According to SevenNet-l3i5 (machine-learned potential), AlLaO6ScY (I-4) (remark: doubtful: the cell and its end members may not have kept one structure) has a ΔE_mix vs. I-42m LaYAl2O6 and I-42m LaYSc2O6 of 5.296 meV atom⁻¹.